Computed values

When SrIn4Bi2 (C2/m, no. 12) is calculated with PBEsol, the atomic volume is 28.3 Å3/atom.
When Ti3WAl4 (C2, no. 5) is calculated with r2SCAN, the atomic volume is 15.7 Å3/atom.